DFT results

At the DFT (LDA) level, the (010) surface of BaMg5Au2 (Immm) (12.4 Å film) shows a density of states within about 0.2 eV of the Fermi level of 0.540 states/eV per atom. At the DFT-r2SCAN level, Bi1 Se3 Sn1 (P2_1/m, #11) shows a density of states within about 0.2 eV of the Fermi level of 0.371 states/eV per atom.